* La2RhSe [R-3m]: PET-OMat-S (machine-learned potential) elastic constant C44 27.68 GPa, Poisson's ratio (Hill average) 0.316, longitudinal speed of sound in a polycrystal 3.748 km/s, transverse speed of sound in a polycrystal 1.945 km/s, elastic Debye temperature 213.6 K
* Cu2PdY3Mg3 [P-62m]: SevenNet-0 (machine-learned potential) elastic constant C44 19.20 GPa, Poisson's ratio (Hill average) 0.410, longitudinal speed of sound in a polycrystal 3.919 km/s, transverse speed of sound in a polycrystal 1.528 km/s, elastic Debye temperature 185.3 K
* La3Ag2Zn [P4/mmm]: PET-OMAD-S (machine-learned potential) (remark: doubtful: it relaxed to a cell whose proportions differ from the given one's by over 8%) elastic constant C44 21.30 GPa, Poisson's ratio (Hill average) 0.392
* Ga3Pd2Ca3Ge [P-62m]: PET-OMAD-S (machine-learned potential) elastic constant C44 36.18 GPa, Poisson's ratio (Hill average) 0.306, longitudinal speed of sound in a polycrystal 4.176 km/s, transverse speed of sound in a polycrystal 2.208 km/s, elastic Debye temperature 271.2 K
* 2H-WS2 [P63/mmc]: rVV10 elastic constant C44 14.45 GPa, Poisson's ratio (Hill average) 0.233
* HgSnS [P3m1]: DFT (PBEsol) (remark: doubtful: it relaxed to a cell whose proportions differ from the given one's by over 8%) elastic constant C44 15.17 GPa, Poisson's ratio (Hill average) 0.327, longitudinal speed of sound in a polycrystal 2.317 km/s, transverse speed of sound in a polycrystal 1.175 km/s, elastic Debye temperature 134.2 K
* AlIr4 [I4/m]: SevenNet-l3i5 (machine-learned potential) elastic constant C44 138.4 GPa, Poisson's ratio (Hill average) 0.355, longitudinal speed of sound in a polycrystal 5.008 km/s, transverse speed of sound in a polycrystal 2.372 km/s, elastic Debye temperature 326.4 K
* Ta4HfSi3 [I4/mcm]: PET-OMat-S (machine-learned potential) elastic constant C44 80.88 GPa, Poisson's ratio (Hill average) 0.271, longitudinal speed of sound in a polycrystal 5.113 km/s, transverse speed of sound in a polycrystal 2.866 km/s, elastic Debye temperature 374.4 K
* Ti3ZrC2S2 [P3m1]: PET-OMat-S (machine-learned potential) elastic constant C44 150.4 GPa, Poisson's ratio (Hill average) 0.211, longitudinal speed of sound in a polycrystal 8.195 km/s, transverse speed of sound in a polycrystal 4.960 km/s, elastic Debye temperature 689.6 K
* BiInPt2Ti2 [I-42d]: MACE-MPA-0+D3(BJ) (machine-learned potential) elastic constant C44 44.19 GPa, Poisson's ratio (Hill average) 0.369, longitudinal speed of sound in a polycrystal 4.045 km/s, transverse speed of sound in a polycrystal 1.843 km/s, elastic Debye temperature 227.1 K
* Ti4VBi2 [I4/mcm]: MACE-MPA-0 (machine-learned potential) elastic constant C44 32.51 GPa, Poisson's ratio (Hill average) 0.277, longitudinal speed of sound in a polycrystal 4.151 km/s, transverse speed of sound in a polycrystal 2.305 km/s, elastic Debye temperature 281.7 K
* Cr2TiO6 [P-31m]: MACE-MPA-0 (machine-learned potential) elastic constant C44 96.51 GPa, highest zone-centre vibration of the computed cell 625.4 cm⁻¹, Poisson's ratio (Hill average) 0.303, longitudinal speed of sound in a polycrystal 8.072 km/s, transverse speed of sound in a polycrystal 4.288 km/s, elastic Debye temperature 657.9 K
* Zn2Ag4Ca [I4/mmm]: PET-OMat-S (machine-learned potential) elastic constant C44 9.83 GPa, Poisson's ratio (Hill average) 0.425
* Al3NiPtRh [P4mm]: SevenNet-0 (machine-learned potential) elastic constant C44 46.09 GPa, Poisson's ratio (Hill average) 0.429
* In3Au2IrY3 [P-62m]: SevenNet-0 (machine-learned potential) elastic constant C44 18.50 GPa, Poisson's ratio (Hill average) 0.457, longitudinal speed of sound in a polycrystal 3.142 km/s, transverse speed of sound in a polycrystal 0.889 km/s, elastic Debye temperature 106.2 K
* Bi4In3AlRb4H4 [P3m1]: MACE-MPA-0 (machine-learned potential) elastic constant C44 10.97 GPa, highest zone-centre vibration of the computed cell 1473 cm⁻¹, energy of mixing from RbInBiH and RbAlBiH in the P3m1 structure 2.814 meV/atom, Poisson's ratio (Hill average) 0.295, longitudinal speed of sound in a polycrystal 2.496 km/s, transverse speed of sound in a polycrystal 1.347 km/s
* Au2RhSc3 [P4/mmm]: DFT (PBEsol) elastic constant C44 49.55 GPa, Poisson's ratio (Hill average) 0.369, longitudinal speed of sound in a polycrystal 4.254 km/s, transverse speed of sound in a polycrystal 1.937 km/s, elastic Debye temperature 248.0 K
* MnSrSi [P4/nmm]: PET-OMat-S (machine-learned potential) (remark: doubtful: it relaxed to a cell whose proportions differ from the given one's by over 8%) elastic constant C44 36.61 GPa, Poisson's ratio (Hill average) 0.204, longitudinal speed of sound in a polycrystal 4.578 km/s, transverse speed of sound in a polycrystal 2.791 km/s, elastic Debye temperature 320.8 K
* WTa2HfC4 [R3m]: PET-OMat-S (machine-learned potential) elastic constant C44 221.8 GPa, Poisson's ratio (Hill average) 0.249
* In2CuAsS2 [I-4m2]: DFT (PBEsol) elastic constant C44 32.53 GPa, Poisson's ratio (Hill average) 0.335, longitudinal speed of sound in a polycrystal 4.409 km/s, transverse speed of sound in a polycrystal 2.197 km/s, elastic Debye temperature 257.7 K
* CaIn2Bi2 [P63/mmc]: DFT (PBEsol) elastic constant C44 16.69 GPa, Poisson's ratio (Hill average) 0.292, longitudinal speed of sound in a polycrystal 2.943 km/s, transverse speed of sound in a polycrystal 1.595 km/s, elastic Debye temperature 164.2 K
* Sc2Te3 (scandium sesquitelluride) [R-3c]: DFT (PBEsol) elastic constant C44 32.77 GPa, Poisson's ratio (Hill average) 0.296, longitudinal speed of sound in a polycrystal 3.970 km/s, transverse speed of sound in a polycrystal 2.138 km/s, elastic Debye temperature 230.8 K
* A-lanthanum sesquioxide: DFT (PBEsol) elastic constant C44 64.22 GPa, Poisson's ratio (Hill average) 0.342, longitudinal speed of sound in a polycrystal 5.178 km/s, transverse speed of sound in a polycrystal 2.538 km/s, elastic Debye temperature 337.1 K [measured: Debye temperature = 433 K]
* GaRhO4 [I4_1md]: SevenNet-l3i5 (machine-learned potential) elastic constant C44 68.75 GPa, Poisson's ratio (Hill average) 0.349, longitudinal speed of sound in a polycrystal 6.742 km/s, transverse speed of sound in a polycrystal 3.244 km/s, elastic Debye temperature 494.1 K
* RhMn5 [P-62m]: SevenNet-0 (machine-learned potential) elastic constant C44 81.00 GPa, Poisson's ratio (Hill average) 0.406, longitudinal speed of sound in a polycrystal 6.623 km/s, transverse speed of sound in a polycrystal 2.633 km/s, elastic Debye temperature 391.3 K
* Cu2Ni2Co [P-3m1]: PET-OMat-S (machine-learned potential) elastic constant C44 58.31 GPa, Poisson's ratio (Hill average) 0.315, longitudinal speed of sound in a polycrystal 5.479 km/s, transverse speed of sound in a polycrystal 2.850 km/s, elastic Debye temperature 424.8 K
* Mg6Y6Rh2Ag2ZnAu [P-6]: PET-MAD-S 1.6 (machine-learned potential) elastic constant C44 39.97 GPa, highest zone-centre vibration of the computed cell 265.8 cm⁻¹, energy of mixing from Mg3Y3RhAgZn and Mg3Y3RhAgAu in the P-6 structure 1.012 meV/atom, Poisson's ratio (Hill average) 0.327, longitudinal speed of sound in a polycrystal 4.089 km/s, transverse speed of sound in a polycrystal 2.071 km/s
* PdCs2H4 [I4/mmm]: r2SCAN meta-GGA elastic constant C44 5.57 GPa, Poisson's ratio (Hill average) 0.324, longitudinal speed of sound in a polycrystal 2.293 km/s, transverse speed of sound in a polycrystal 1.171 km/s, elastic Debye temperature 133.9 K
* scheelite-type yttrium orthoarsenate: r2SCAN meta-GGA elastic constant C44 71.88 GPa, Poisson's ratio (Hill average) 0.294, longitudinal speed of sound in a polycrystal 6.986 km/s, transverse speed of sound in a polycrystal 3.776 km/s, elastic Debye temperature 552.6 K
* InAgAu2 [I-4m2]: PET-OMAD-S (machine-learned potential) elastic constant C44 20.87 GPa, Poisson's ratio (Hill average) 0.413, longitudinal speed of sound in a polycrystal 3.135 km/s, transverse speed of sound in a polycrystal 1.206 km/s, elastic Debye temperature 155.8 K
* AlInB4N6 [P3m1]: MACE-MPA-0 (machine-learned potential) elastic constant C44 104.6 GPa, Poisson's ratio (Hill average) 0.274
* AlYCO [R-3m]: MACE-MPA-0 (machine-learned potential) elastic constant C44 92.08 GPa, Poisson's ratio (Hill average) 0.258, longitudinal speed of sound in a polycrystal 7.920 km/s, transverse speed of sound in a polycrystal 4.525 km/s, elastic Debye temperature 627.5 K